{"formula": "α-quartz SiO2(0001) (9.7 geminal Si–OH per nm²) modified with HF at 0.7 nm⁻²", "case": "recoil ejection of H2O from the surface, kick along the outward normal to the group H2O as a whole, which has no covalent bonds to the surface and whose O lies 0.68 Å below the highest atom, 1.44 nm² cell at 0 K", "xc": "r²SCAN", "pre-kick mean O-H bond length in the group [Å]": 0.96, "O-H distance at its nearest contact with the surface (before the kick) [Å]": 1.71, "pre-recoil total Bader charge of the fragment [e]": 0.02, "pre-kick Bader charge of the kicked O [e]": -1.30}